Simulation summary

## P21/c Ag2SiS3(001) on F-43m CdTe(100)
r2SCAN+rVV10 results
work of separation: 0.77 J/m^2
minimum atom–atom distance between film and substrate: 2.67 angstrom
interface dipole potential step ΔV: -0.20 eV

## Pbam Bi2Al4O9(001) on C2/m As2Te3(001)
r2SCAN+rVV10 results
work of separation: 0.30 J/m^2
minimum atom–atom distance between film and substrate: 1.73 angstrom
interface dipole potential step ΔV: -1.29 eV

## ZrO2(210) (polar orthorhombic hafnia type) covered by Ag(001)
r2SCAN+rVV10 results
remark: this method failed a lab check: a work of adhesion's change between two substrates
work of separation: 0.86 J/m^2
work of adhesion (capped at twice the metal surface energy): 0.86 J/m^2
θc: 110 °
experiment: Ag on ZrO2: work of adhesion = 0.43 J/m² (liquid metal)

## HfO2(100) (polar orthorhombic hafnia type) covered by Sn(100)
r2SCAN+rVV10 results
remark: this method failed a lab check: a work of adhesion's change between two substrates
work of separation: 0.41 J/m^2
work of adhesion (capped at twice the metal surface energy): 0.41 J/m^2
θc: 108 °

## anti-CdI2-structured Ta2C(01−12) covered by Sr(111)
r2SCAN+rVV10 results
work of separation: 1.90 J/m^2
work of adhesion (capped at twice the metal surface energy): 0.86 J/m^2
θc: 0 °
interface spacing: 2.35 angstrom

## Mo2GaC(0001) [P6_3/mmc] grown on ZrS3(001) [P2_1/m]
r2SCAN+rVV10 results
remark: this method failed a lab check: work of separation
work of separation: 2.69 J/m^2

## Cu2CdGeTe4(110) [I-42m] grown on Ge4As2Te7(0001) [R-3m]
r2SCAN+rVV10 results
work of separation: 0.35 J/m^2
minimum atom–atom distance between film and substrate: 2.50 angstrom
interface dipole potential step ΔV: 0.36 eV

## Au(111) on WSi2(110) (molybdenum disilicide structure)
r2SCAN+rVV10 results
work of separation: 2.58 J/m^2
work of adhesion (capped at twice the metal surface energy): 2.45 J/m^2
θc: 0 °
interface spacing: 2.27 angstrom

## GaSe(0001) [P-6m2] grown on CeO2(111) [Fm-3m]
r2SCAN+rVV10 results
work of separation: 0.46 J/m^2
minimum atom–atom distance between film and substrate: 3.36 angstrom
interface dipole potential step ΔV: -0.44 eV

## TiO2-terminated cubic perovskite-structured BaTiO3(001) covered by Sb(0001)
r2SCAN+rVV10 results
remark: this method failed a lab check: a work of adhesion's change between two substrates
work of separation: 0.53 J/m^2
work of adhesion (capped at twice the metal surface energy): 0.53 J/m^2

## Ti3Al(0001) [P6_3/mmc] grown on MgAl2O4(111) [Fd-3m]
r2SCAN+rVV10 results
remark: this method failed a lab check: work of separation
work of separation: 2.99 J/m^2

## Nb3B4(001) [Immm] grown on YF3(010) [Pnma]
r2SCAN+rVV10 results
remark: this method failed a lab check: work of separation
work of separation: 1.08 J/m^2

## Pm-3m FeRh(110) on Pm-3m TmAu(110)
r2SCAN+rVV10 results
work of separation: 3.28 J/m^2
minimum atom–atom distance between film and substrate: 2.69 angstrom
contact potential difference V_CPD: 1.17 eV

## P21/c La2Si2O7(011) on R3m BaTiO3(11-20)
r2SCAN+rVV10 results
work of separation: 1.12 J/m^2
minimum atom–atom distance between film and substrate: 2.12 angstrom
interface dipole potential step ΔV: -0.73 eV

## Ru4Si3(001) [Pnma] grown on Ni3S2(10-11) [R32]
r2SCAN+rVV10 results
work of separation: 2.54 J/m^2
minimum atom–atom distance between film and substrate: 2.26 angstrom
contact potential difference V_CPD: -0.14 eV

## Ni(111) on CoSi(001) (FeSi structure)
r2SCAN+rVV10 results
remark: this method failed its lab check
work of separation: 3.87 J/m^2
work of adhesion (capped at twice the metal surface energy): 3.87 J/m^2
θc: 55 °

## rock salt-structured ZrC(001) covered by In(101)
r2SCAN+rVV10 results
work of separation: 1.66 J/m^2
work of adhesion (capped at twice the metal surface energy): 1.03 J/m^2
θc: 0 °
interface spacing: 2.55 angstrom

## NbC(100) [Fm-3m] grown on AgScSe2(10-10) [P-3m1]
r2SCAN+rVV10 results
remark: this method failed a lab check: work of separation
work of separation: 0.88 J/m^2

## Pd(111) on SrSnO3(001) (orthorhombic perovskite structure)
r2SCAN+rVV10 results
remark: this method failed a lab check: a work of adhesion's change between two substrates
work of separation: 1.59 J/m^2
work of adhesion (capped at twice the metal surface energy): 1.59 J/m^2
θc: 99 °

## Pnnm RuAs2(010) on Pna21 CdP2(100)
r2SCAN+rVV10 results
work of separation: 1.01 J/m^2
minimum atom–atom distance between film and substrate: 2.48 angstrom
interface dipole potential step ΔV: 0.92 eV

## RuO2(110) [P4_2/mnm] grown on TmMg(110) [Pm-3m]
r2SCAN+rVV10 results
work of separation: 5.82 J/m^2
minimum atom–atom distance between film and substrate: 1.99 angstrom
contact potential difference V_CPD: 1.66 eV

## TaC(100) [Fm-3m] grown on AgScSe2(10-10) [P-3m1]
r2SCAN+rVV10 results
remark: this method failed a lab check: work of separation
work of separation: 0.96 J/m^2

## Al(100) [Fm-3m] grown on WO3(001) [P4/nmm]
r2SCAN+rVV10 results
remark: this method failed a lab check: work of separation
work of separation: 1.44 J/m^2

## In2O3(0001) (corundum type) covered by Cu(111)
r2SCAN+rVV10 results
remark: this method failed a lab check: a work of adhesion's change between two substrates
work of separation: 1.33 J/m^2
work of adhesion (capped at twice the metal surface energy): 1.33 J/m^2
θc: 106 °

## Cu3Ge(100) [Pmmn] grown on 4H SiC(10-10)
r2SCAN+rVV10 results
remark: this method failed a lab check: work of separation
work of separation: 2.57 J/m^2

## Fm-3m Pt(111) on P21/c MoO2(10-1)
r2SCAN+rVV10 results
work of separation: 2.02 J/m^2
minimum atom–atom distance between film and substrate: 2.01 angstrom
contact potential difference V_CPD: 1.03 eV

## fluorite-structured ThO2(110) covered by Mo(110)
r2SCAN+rVV10 results
remark: this method failed a lab check: a work of adhesion's change between two substrates
work of separation: 1.47 J/m^2
work of adhesion (capped at twice the metal surface energy): 1.47 J/m^2
θc: 124 °

## MoC(11-20) [P-6m2] grown on W(110) [Pm-3n]
r2SCAN+rVV10 results
work of separation: 5.49 J/m^2
minimum atom–atom distance between film and substrate: 1.98 angstrom
contact potential difference V_CPD: 0.21 eV

## Immm Ti3B4(001) on P63/mmc Dy(0001)
r2SCAN+rVV10 results
work of separation: 2.40 J/m^2
minimum atom–atom distance between film and substrate: 3.10 angstrom
contact potential difference V_CPD: 0.65 eV

## Sb2Te(0001) [P-3m1] grown on Co(0001) [P6_3/mmc]
r2SCAN+rVV10 results
work of separation: 1.55 J/m^2
minimum atom–atom distance between film and substrate: 2.63 angstrom
contact potential difference V_CPD: -0.87 eV

## Fm-3m NdN(100) on Amm2 BaTiO3(100)
r2SCAN+rVV10 results
work of separation: 1.46 J/m^2
minimum atom–atom distance between film and substrate: 1.88 angstrom
interface dipole potential step ΔV: -1.97 eV

## VIr3(111) [Pm-3m] grown on SrPd5(0001) [P6/mmm]
r2SCAN+rVV10 results
work of separation: 4.24 J/m^2
minimum atom–atom distance between film and substrate: 2.69 angstrom
contact potential difference V_CPD: 0.38 eV